formula  space group  case  theory  300 K lattice-scattering resistivity in the basal plane [uOhm cm]  phonon-limited electrical resistivity ρc at 300 K [uOhm cm]  e-ph coupling constant  electronic mean free path at T = 300 K [nm]
TaZr  P4/nmm  fixed ZrMo cell  r²SCAN  27.61  49.12  1.087  2.296
GaTi₂N  P6₃/mmc  fixed Ti₂AlN cell  r²SCAN  21.36  24.98  0.275  7.666
Ti3Au2Ga  P4/mmm  on the lattice of Ti3Pt2Ga  GGA-PBEsol  15.69  41.74  0.449  4.720
ZnRh₃  P6₃/mmc  fixed Cu₃Zn cell  r²SCAN  15.11  29.55  0.374  5.705